## initially bare Ir(100), after adsorbing 3.4 H per nm², 1.18 nm² cell
r2SCAN+rVV10 results
remark: this method missed its lab check on level shifts
work function: 5.68 eV
modification-induced work function change, ΔΦ: -0.06 eV

## an adlayer of SiF on Si-terminated C49-TiSi2(021) (axes a < c < b), 1.36 nm² cell
rev-vdW-DF2 results
remark: at best metastable in rev-vdW-DF2
work function at a coverage of 13.3 per nm²: 6.52 eV
q_Bader per adsorbate (average, 13.3 nm⁻²): -0.09 e

## RuAl (Pm-3m), free-standing 1.04 nm thick (100) film, 7 atomic layers, both faces Al-terminated
PBEsol on rescaled r2SCAN geometries results
remark: this method missed its lab check on elements' work functions
work function: 3.25 eV

## lone niobium adatom on suspended monolayer graphene with a subnanometre one-ring pore (six C atoms removed) whose 6 edge atoms are each capped by one hydrogen atom, adsorption geometry, 72-atom sheet under periodic boundary conditions
r2SCAN+rVV10 results
E_vac − E_F on the atom's side: 3.66 eV

## MoSi₂ (I4/mmm), isolated [110] wire in vacuum, 0.82 nm in diameter,, wire stoichiometry Mo₆Si₁₂, 18 atoms in the 1D unit cell
PBEsol on rescaled r2SCAN geometries results
remark: this method missed its lab check on elements' work functions
work function: 4.70 eV

## Pb on free-standing graphene with a quadruple vacancy formed by removing one C and its three nearest neighbours, adsorption geometry, 68-atom sheet under periodic boundary conditions
r2SCAN+rVV10 results
E_vac − E_F on the atom's side: 3.53 eV

## AlCl* on Al/Rh-terminated RhAl(110), surface cell area 1.01 nm²
rev-vdW-DF2 results
work function at a coverage of 4.9 per nm²: 5.34 eV
q_Bader per adsorbate (average, 4.9 nm⁻²): 0.95 e
work function at a coverage of 5.9 per nm²: 4.82 eV
q_Bader per adsorbate (average, 5.9 nm⁻²): 0.93 e
work function at a coverage of 6.9 per nm²: 4.63 eV
q_Bader per adsorbate (average, 6.9 nm⁻²): 0.89 e

## NiAl (Pm3̄m), freestanding (110) thin film (t = 0.61 nm), 3 atomic layers thick, top surface covered by an ordered fluorine overlayer at 8.6 atoms nm⁻²
RPBE on rescaled r2SCAN geometries results
remark: this method missed its lab check on elements' work functions
average work function of the top and bottom surfaces: 4.84 eV

## CoSi₂ (Fm3̄m), freestanding (111) thin film (t = 0.51 nm), 5 atomic layers, symmetric Si termination, as-cut d_12 = 1.53 Å to the subsurface Si layer
RPBE on rescaled r2SCAN geometries results
remark: this method missed its lab check on elements' work functions
work function: 5.43 eV

## adlayer of dmap on Ni(111), 0.85 nm² cell, dmap: 1-dimethylamino-2-propoxide
rev-vdW-DF2 results
work function at a coverage of 1.2 per nm²: 3.64 eV
q_Bader per adsorbate (average, 1.2 nm⁻²): -0.46 e
work function at a coverage of 2.4 per nm²: 3.33 eV
q_Bader per adsorbate (average, 2.4 nm⁻²): -0.52 e
work function at a coverage of 3.5 per nm²: 3.08 eV
q_Bader per adsorbate (average, 3.5 nm⁻²): -0.54 e

## initially bare Cu(110), after adsorbing 5.6 Cl per nm², 0.72 nm² cell
rev-vdW-DF2//r2SCAN+rVV10 results
remark: r2SCAN+rVV10 missed its lab check on level shifts
work function: 6.02 eV
modification-induced work function change, ΔΦ: 1.29 eV

## an adlayer of AlF on Al/Ir-terminated IrAl(110), 1.02 nm² cell
rev-vdW-DF2 results
remark: the surface itself rearranges; at best metastable in rev-vdW-DF2
work function at a coverage of 12.7 per nm²: 4.55 eV